Simulation summary

Compound, Space group, Theory, Formation energy from the elements [eV atom⁻¹]
Li4H3O3I, P21/m, MACE-MPA-0 (machine-learned potential), -1.65
Hf2ZrNb2N5, R-3m, DFT (PBE), -1.46
V5C2N3, R-3m, PET-OMat-S (machine-learned potential), -0.81
PbAl2TiO6, P4/mmm, DFT (PBE), -2.19